GGA-PBEsol run on tetragonal SrPdSn3 (I4mm), neutral Pd-site vacancy (V_Pd), 25-atom host supercell finished: density of states within about 0.4 eV of the Fermi level = 0.358 states/eV per atom
HLE17 run on monoclinic Hf4NbC2N3 (C2/m) finished: density of states within about 0.4 eV of the Fermi level = 0.310 states/eV per atom
r²SCAN run on hexagonal Ba4Mg2RhCu (P-6m2), neutral Mg antisite on the Cu site (Mg_Cu), 32-atom host supercell finished: density of states within about 0.4 eV of the Fermi level = 0.937 states/eV per atom
HISS run on trigonal CaMgCu2P2 (P-3m1), neutral interstitial Ca (Ca_i), 24-atom host supercell finished: density of states within about 0.4 eV of the Fermi level = 0.198 states/eV per atom